Computed values

When near-interfacial C-site Si in the SiO2/4H-SiC(11-20) system (0.3 Å into the 4H-SiC from interface 2, at a site bonded to 1 O + 3 Si) is calculated with HISS (remark: one site in one model; the same calculation in HSE06 missed its lab check), the transition level above valence band of 4H-SiC (+1/0) is 1.59 eV.